DFT results

compound & symmetry & case & method & remark & result \\
\hline
aqueous conversion of [MnBr(H2O)5]⁺ (octahedral, sextet) to [MnBr(H2O)6]⁺ (pentagonal bipyramidal, sextet) & - & stoichiometry completed with H₂O(l) & r²SCAN-D4/SMD//B3LYP-D4 with no outer waters & not checked against measurements & standard-state Gibbs free energy change (25 °C) 29.3 kJ/mol \\
AlN & - & hydrogen–hafnium defect pair (H$_{\mathrm{i}}$–Hf$_{\mathrm{Al}}$), q = -1, point group C1 & r2SCAN meta-GGA & - & average distance between the defect H atom and 2 neighboring Al atoms 1.797 Å; net spin magnetic moment 1 Bohr magnetons \\
α-cristobalite SiO$_{2}$(101) surface with 4.9 OCH$_{3}$ groups per nm² & - & O atom (in HO2; bonded to O, and to C of the surface) of reacted O2 (turned into HO2 (with H from the slab, on C)), coverage = 0.61/nm2 & r²SCAN ΔSCF on r²SCAN+rVV10 geometries & not checked against measurements; other products may be lower; less sure, as electrons probably drifted into a level that the hole pulls down & XPS chemical shift of O 1s vs. O bonded to 2 H in H$_{2}$O(g) -1.14 eV; core-hole screening part of the O 1s CLS relative to O coordinated to 2 H in an isolated H$_{2}$O molecule -2.51 eV \\
Ba-doped rock-salt CaO (4 Ba replacing Ca in 16 formula units) & - & 1 SQS cell, stress = 0 & DFT-LDA & not checked against measurements & mixing energy relative to 0.75 rock-salt CaO + 0.25 rock-salt BaO 185.0 meV per formula unit \\
Ru(0001), with a quarter layer of O in hcp hollows (2×2) & - & N atom (bonded to 2 C and Ta; one of 5 alike) of intact adsorbed Ta(NMe2)5, coverage 0.99 per nm² & RPBE ΔSCF on r²SCAN+rVV10 geometries & not checked against measurements; the hole is probably overscreened in this small cell & core-level N 1s binding-energy shift (relative to N bonded to 2 C and Ta in gaseous Ta(NMe2)5, a mean over 5 such atoms, after adding the adsorbate-free surface's work function) 0.07 eV \\
4H-SiC & No. 186 & carbon–aluminum defect pair (CSi–AlSi), energetically preferred configuration in each charge state & HSE06 hybrid DFT & not checked against measurements & relaxation volume for q = -1, E$_{F}$ at the VBM -6.3 Å3; relaxation volume ΔV$_{rel}$ of the -1 charge state, Fermi energy at the conduction band edge -6.7 Å3; slope of defect formation energy vs. (001) biaxial tensile strain, charge state -1, Fermi level at VBM 191 meV/%; lowest slope of formation energy vs. tensile strain among defect orientations, uniaxial stress along [100], charge -1, Fermi level at the valence band maximum 62 meV/%; max ∂E$_{form}$/∂ε for [100] uniaxial stress, tension positive, maximum taken over orientations, charge state q = -1, ε$_{F}$ = VBM 84 meV/% \\
reaction Si$_{3}$H$_{8}$* → SiH$_{3}$SiHSiH$_{3}$* + H* on Ni-terminated δ-Ni$_{2}$Si(100) (axes b < a < c) precovered with 2.9 CH$_{2}$CHCH$_{2}$ per nm² & - & supercell area of 1.05 nm² & rev-vdW-DF2 & the layer rearranges into a higher form than its reference, and a lower one may exist & r(Si···H) of the scissile bond in the transition structure 2.14 Å; rigid-slab imaginary frequency at the first-order saddle point, given as a positive number 261 cm^-1; net QTAIM charge on the adsorbate in the transition state 0.04 e; ΔZPE‡ (forward) -0.05 eV \\
rearranged amorphous Al$_{2}$O$_{3}$ with F & - & one impact of a neutral 50 eV Ar atom, incident along the surface normal, aim point 0.1 Å from the topmost Al, trajectory 0.84 Å from F (1.3 Å above the top) and 0.10 Å from a top Al, T = 0 K, depth measured down from the topmost host atom (negative above) & r²SCAN molecular dynamics & one trajectory, not a mean; a learned potential made the glass & depth of the projectile at t = 36.5 fs -0.95 Å; depth of the projectile at t = 51.8 fs -0.94 Å; depth of the projectile at t = 70.7 fs -1.12 Å; depth of the projectile at t = 116 fs -2.00 Å; depth of the projectile at t = 138 fs -2.48 Å \\
wurtzite GaN & P63mc & S on N's site next to a vacancy of Ga, charge +1, spin 3/2, about C3v symmetry, nucleus: Ga with 4 N at 1.94 to 1.98 Å, 4.95 Å from the atom with the most spin & r²SCAN on HSE06 geometries & the ground state is unsure & e²qQ/h for ⁶⁹Ga 8.77 MHz; spin density integrated over the atom's Voronoi cell 0.000 electrons \\
reactant complex of the gas-phase ligand exchange Cu(P(CH3)3)Cp + Al(CH3)3 → Cu(P(CH3)3)(CH3) + Al(CH3)2Cp & - & multiplicity = 1 & PW6B95-D3(BJ)//ωB97X-D3(BJ) & not checked against measurements & H$_{rel}$ (298 K, separated reactants as zero) -49.2 kJ/mol \\
an O dangling bond (backed by three Hf) near the interface of amorphous HfO2 on monolayer WS2 & - & 1.8 Å into the amorphous HfO2 from interface 1, total charge 0, reaction: O-H + H′2 → O-H′ + HH′ & r²SCAN+rVV10 + harmonic transition-state theory & one path at one site in one model; an end point may not be fully relaxed; more than one step, with one saddle converged; the path dips below its end; only H's modes are counted; no tunnelling; not checked against measurements & factor by which the reverse reaction is faster with hydrogen than with deuterium at 125 °C 3.0; factor by which the reverse reaction is faster with hydrogen than with deuterium at 400 °C 2.5 \\
β-Si3N4 & P63/m & Hf on Si's site next to Hf on Si's site, charge -1, spin 1/2, about C1 symmetry, nucleus: Hf with 5 N at 1.98 to 2.79 Å, part of the defect and with the most spin, mean of 2 alike & HSE06 hybrid DFT & - & spin density integrated over the atom's Voronoi cell 0.285 electrons; N$_{s}$↑ − N$_{s}$↓ in the atom's PAW sphere 0.003 electrons; N$_{p}$↑ − N$_{p}$↓ in the atom's PAW sphere 0.009 electrons; atomic d spin population ρ$_{d}$ (PAW sphere) 0.192 electrons \\
amorphous multicomponent oxide with In, Ga and Zn cations in a mole ratio of 1:3:6 & - & Zn atom (bonded to 4 O; 3.30 Å from the defect) at interstitial H (charge +1; as a hydroxyl; nearest metals Zn at 2.2 Å, Zn at 2.4 Å, Ga at 2.4 Å, In at 2.7 Å and Zn at 2.8 Å) & LAK on r²SCAN geometries & such values missed their lab check; a learned potential made the glass & electric quadrupole interaction constant C_Q(⁶⁷Zn) -19.4 MHz \\
ZnO(10$\bar{1}$0) (wurtzite), hydroxylated, with 3.0 terminal OH/nm², 3.0 bridging OH/nm² and 3.0 H$_{2}$O/nm² & - & Ta atom (in C8H24N4Ta; bonded to 4 N, and to O of the surface) of the adsorbed product of the step O-H* + Ta(NMe2)5 → O-Ta(NMe2)4* + HNMe2, coverage = 0.75/nm2 & PBEsol ΔSCF on r²SCAN+rVV10 geometries & not checked against measurements; the product may have lower forms; less sure for a transition metal in a compound & Ta 4f7/2 core-level shift vs. Ta bonded to 5 N in gas-phase pentakis(dimethylamido)tantalum -0.42 eV \\
amorphous multicomponent oxide with In, Ga and Zn cations in a mole ratio of 2:1:3 & - & O atom (bonded to 1 In, 1 Ga and 1 Zn at 1.81 to 2.12 Å), undefected host, quenched structure no. 7 & r2SCAN meta-GGA & such values missed their lab check; a learned potential made the glass & ¹⁷O quadrupole coupling constant (C_Q) 5.52 MHz; EFG asymmetry parameter η 0.34 \\
HfF4(100) with one added HfF4 unit & - & reaction HfI3* + F* + SiI4(g) → HfI4* + SiFI3(g) at the added Hf atom (originally bonded to 6 F), 1.52 nm² cell & ωB97M-V//r²SCAN+rVV10 & not checked against measurements & reaction energy for uptake of the ligand 0.27 eV \\
S_O substitutional defect near the interface of amorphous HfO$_{2}$ on 1L MoS$_{2}$ & - & within a-HfO$_{2}$, 1.4 Å beyond interface 2, first shell of 3 Hf & HSE06+D3(BJ) & one site in one model; includes a wider rearrangement of the stack; its depth differs with its charge; this method missed its lab check; includes rebonding & configuration-coordinate difference ΔQ between the +4 and +2 charge states 12.0 amu^½ Å \\
monoclinic Ga$_{2}$O$_{3}$ & - & silicon–carbon defect pair (SiGa–CO), charge 0, spin 1/2, on the Ga site with 4 O at a mean 1.84 Å and the O site with 3 Ga at a mean 1.87 Å, about C1 symmetry, nucleus: Ga with 3 O at 1.86 to 1.91 Å and 1 C at 1.89 Å, 1.89 Å from the atom with the most spin & DD-PBE0 on HSE06 geometries & - & e²qQ/h for ⁶⁹Ga -43.0 MHz; spin density integrated over the atom's Voronoi cell 0.010 electrons \\
reaction Rh(acac)(cod)(g) → Rh(s) + 11/2 C2H2(g) + 2 CO(g) + 4 H2(g) & - & acac: acetylacetonate, cod: 1,5-cyclooctadiene & rev-vdW-DF2 & this method missed its lab check, putting depositions too far uphill & reaction energy (electronic) 16.73 eV; thermodynamic driving force as ΔG of reaction at 200 °C, each gas at 1 bar 7.42 eV; thermodynamic driving force as ΔG of reaction at 300 °C, each gas at 1 bar 5.79 eV; thermodynamic driving force as ΔG of reaction at 400 °C, each gas at 1 bar 4.16 eV \\
atomic H adsorbed on Si-terminated C54-TiSi2(111) precovered with 6.6 I per nm² & - & 1.36 nm² cell & rev-vdW-DF2 & the surface itself rearranges & d(H_ads–Si_surf), shortest 1.56 Å; d(H_ads–Ti_surf), shortest 1.93 Å \\
gas-phase proton-transfer reaction Sn(CH$_{3}$)$_{2}$I$_{2}$ + HI → Sn(CH$_{3}$)I$_{3}$ + CH$_{4}$ & - & - & transition-state theory with Eckart tunneling on r²SCAN-D4//ωB97X-D3(BJ) & the same calculation in ωB97M-V missed its lab check on rates & decadic logarithm of the reaction rate constant in cm³ per molecule per second at 100 °C in the high-pressure limit -27.0; decadic logarithm of the reaction rate constant in cm³ per molecule per second at 200 °C in the high-pressure limit -24.3; decadic logarithm of the reaction rate constant in cm³ per molecule per second at 300 °C in the high-pressure limit -22.4; decadic logarithm of the reaction rate constant in cm³ per molecule per second at 400 °C in the high-pressure limit -21.1 \\
polar orthorhombic Hf$_{0.5}$Zr$_{0.5}$O$_{2}$ (space group Pca2_1) with 6.25% of the cations replaced by Sc and 6.25% by P & - & zero stress, single Hf$_{14}$Zr$_{14}$Sc$_{2}$P$_{2}$O$_{64}$ SQS, single domain, axis 1 ∥ long axis, axis 3 ∥ P (fluorite reference) & HSE06 hybrid DFT & not checked against measurements; linear only in small strains & stiffness tensor element c$_{11}$ 313 GPa; stiffness tensor element c$_{22}$ 350 GPa; stiffness tensor element c$_{33}$ 334 GPa; stiffness tensor element c$_{23}$ 126 GPa; stiffness tensor element c$_{13}$ 91 GPa; stiffness tensor element c$_{12}$ 121 GPa \\
polar orthorhombic ZrO$_{2}$ (space group Pca2_1) with 6.25% of the cations replaced by Y and 6.25% by Nb & - & +2% biaxially strained (001) film, disorder represented by a single Zr$_{28}$Y$_{2}$Nb$_{2}$O$_{64}$ SQS, concerted polarization flip, polar and spacer layers exchanging roles & r²SCAN+rVV10 & - & average relative displacement of anions and cations on polarization reversal 0.511 Å; effective anion charge averaged over the switching path -1.89 e \\
amine-functionalized monoclinic HfO$_{2}$(001) bearing 3.8 bridging NH$_{2}$ and 3.8 bridging OH groups per square nanometer & - & Cl atom (in ClMoO2; bonded to Mo) of the adsorbed product of the step N-H* + MoO2Cl2 → N-MoO2Cl* + HCl, coverage = 0.95/nm2 & r²SCAN ΔSCF on r²SCAN+rVV10 geometries & its lab check passed, but had no case like this; the surface is metastable, as it has a lower form; the product may have lower forms & BE(Cl 2p3/2) relative to E$_{vac}$ of the surface prior to adsorption (single-line experimental calibration) 203.18 eV \\